Simulation summary

r²SCAN predicts that GaRhNb6 (Pm-3) has a bulk elastic modulus of 192 GPa.
r²SCAN gives La6Ag5 (Immm) a bulk elastic modulus of 38 GPa.
r²SCAN predicts that PtZnCuO4 (Imma) has a bulk elastic modulus of 170 GPa.
r²SCAN+rVV10 predicts that Zn2CuPtBa4 (P-6m2) has a bulk elastic modulus of 14 GPa.